Simulation summary

- diplatinum silicide (space group I4/mmm), interstitial Si (Si$_\text{i}$): r²SCAN (remark: not checked against measurements) effective formation energy at 300 °C and exact stoichiometry 3.11 eV
- B-doped SiGe (F-43m, 3.7×10²⁰ cm⁻³, 1.56% of Ge sites substituted), ordered alloy, periodic dopants in charge state q = 0, undoped lattice parameters from r2SCAN, w/o SOC: r²SCAN (remark: the same calculation in HSE06 missed its lab check) optical effective mass of holes m*$_{opt}$ 0.300 mₑ, intraband plasma frequency 1.30 eV
- Be2 Nb3 (space group P4/mbm): r2SCAN with spin–orbit coupling + Boltzmann transport (remark: the same calculation in r2SCAN missed its lab check; the mean free path is too short for Boltzmann transport to be reliable) electron mean free path in the a direction at 295 K, as the ρλ product over the electron-phonon resistivity 2.17 nm, phonon-limited electron mean free path at 295 K along the c axis, calculated as ρλ divided by the phonon-limited resistivity 2.56 nm, electron mean free path along [100], weighted by contribution to the current, at 295 K 2.50 nm, current-weighted electron MFP along c at 295 K 2.89 nm
- amorphous In-Ga-Zn oxide (In:Ga:Zn = 4:1:1), O atom (bonded to 3 In and 1 Ga; 3.68 Å from the defect) at an O vacancy holding two H (charge 0; as two H on metals; the missing O was bonded to 2 In, 1 Ga and 1 Zn; nearest metals Ga at 2.0 Å, In at 2.4 Å, Zn at 2.4 Å, In at 2.5 Å and In at 3.2 Å): HSE06 on r2SCAN geometries (remark: such values missed their lab check; a learned potential made the glass) oxygen-17 quadrupolar coupling C_Q 4.21 MHz
- nitrogen substituting for oxygen in amorphous indium gallium zinc oxide (In:Ga:Zn = 3:1:2), O site, d(O–In) = 2.10, 2.18, 2.21, 2.27 Å in the pristine structure: r²SCAN (remark: a learned potential made the glass; not checked against measurements, and a related check on crystals missed; a single hole may be bound too weakly; one site in one model) E$_c$ − ε(0/1-) 0.41 eV, ε(0/1-) − E$_v$ 0.76 eV
- electron-induced cleavage of a free MoCl$_3$(NH$_2$) molecule into neutral MoCl$_3$, the NH$_2$⁺ fragment ion and 2 outgoing electrons: ωB97M-V//ωB97X-D3(BJ) (remark: not checked against measurements) reaction threshold energy from thermochemistry at 0 K 14.12 eV
- the reaction Al(CH3CH(CH2)CH3)3Cl* + Ta(CH3)3Cl* → Al(CH3CH(CH2)CH3)2Cl* + Ta(CH3CH(CH2)CH3)(CH3)3Cl* on Al-terminated Al3Ta(110): rev-vdW-DF2 (remark: this method missed its lab check) transition-state energy relative to the separately adsorbed reactants 2.47 eV
- a-SiO$_2$ slab with 4.1 surface OH per nm², reaction [C2H3O2]* + HfCp2Me2 → Me* + [C2H3O2]Hf(C5H5)2Me (HfCp2Me2 = bis(cyclopentadienyl)dimethylhafnium) at a full inhibitor layer of acetic acid (bound by AcOH + OH* → C2H3O2* + H2O; 3.4 per nm²), 1.45 nm² periodic slab, gas held at 10 Pa: transition-state theory on HSE06-D3(BJ)//r2SCAN+rVV10 (remark: not checked against measurements; one patch of a glass that a learned potential made; the separated products may be too high; the slab has a lower form; with estimated vibrations) E$_a$,des of the gaseous product at 250 °C (Arrhenius) 0.79 eV, base-10 logarithm of the product desorption rate constant in s⁻¹ at 250 °C 11.4